Computed values

crystal; system; functional; remark; Mo-O distance at the transition state (a bond that the reaction forms) [Å]; Cl-Hf distance at the transition state (a bond that the reaction forms) [Å]; Mo-Cl distance at the transition state (a bond that the reaction breaks) [Å]; lower bound on the transition state's imaginary frequency [cm-1]; zero-point correction to the transition-state energy (relative to the separated reactants) [eV]
amorphous HfO2 with 6.7 F per nm²; reaction MoCl5 → MoCl4* + Cl*, 1.19 nm² cell; r2SCAN+rVV10; "one patch of a glass that a learned potential made; the slab has a lower form"; 1.75; 2.46; 3.05; 60; 0.03